Sr2FeNiO6 [No. 225]
functional: WC
D(E) averaged from about 0.4 eV below to about 0.4 eV above E_F: 0.552 states/eV per atom
max. atomic spin moment m_s: 2.675 μB

SnSbAs2 [R3m], Bi substituting for Sn, 25% Bi
functional: DFT-HSE06
D(E) averaged from about 0.4 eV below to about 0.4 eV above E_F: 0.304 states/eV per atom

Sr2Pd3AuGa4 [No. 115]
functional: rVV10
D(E) averaged from about 0.4 eV below to about 0.4 eV above E_F: 0.510 states/eV per atom

PdAuCu4Al6 [No. 139]
functional: DFT-r2SCAN
remark: doubtful
D(E) averaged from about 0.4 eV below to about 0.4 eV above E_F: 0.214 states/eV per atom

ordered Sn3SbTe0.5Se1.5 [No. 2], Cl on the Se site (site 2 of 2), sublattice concentration 1/9
functional: DFT-r2SCAN
remark: doubtful: the cells may differ in a second way, such as a distortion that only some of them made, so their differences needn't come from the stated change
D(E) averaged from about 0.4 eV below to about 0.4 eV above E_F: 0.346 states/eV per atom

LaLu3Ni4Sn2 [No. 38]
functional: MS0
D(E) averaged from about 0.4 eV below to about 0.4 eV above E_F: 0.590 states/eV per atom

HfZrSbAs [P-3m1], neutral Hf-on-Sb antisite, 32-atom cell
functional: DFT-HSE06
D(E) averaged from about 0.4 eV below to about 0.4 eV above E_F: 0.414 states/eV per atom

Sc3Pt2Au [No. 123], neutral antisite Pt on the Au sublattice, 24-site supercell
functional: DFT-PBEsol
D(E) averaged from about 0.4 eV below to about 0.4 eV above E_F: 0.657 states/eV per atom

HfTaTi2Se8 [Cm], neutral Se interstitial, 36-atom cell
functional: r2SCAN+D3(BJ)
D(E) averaged from about 0.4 eV below to about 0.4 eV above E_F: 0.365 states/eV per atom

TaNb2Mo5 [No. 69]
functional: vdW-DF-cx
D(E) averaged from about 0.4 eV below to about 0.4 eV above E_F: 0.599 states/eV per atom

Fr2KCdF6 [I4/m]
functional: HISS
remark: doubtful: the average over energy may be far from the value at the Fermi level itself, and can even change the other way
D(E) averaged from about 0.4 eV below to about 0.4 eV above E_F: 0.536 states/eV per atom

Bi2Pd [Pa-3], Pb substituting for Bi, 1 in 16
functional: MS-PBEl
D(E) averaged from about 0.4 eV below to about 0.4 eV above E_F: 0.484 states/eV per atom